Calculated properties

Q: What does DFT (r2SCAN) give for RbMgBiCl6 (P312, No. 149) (external pressure of 3 GPa)?
A: The volume is 28 Å³/atom.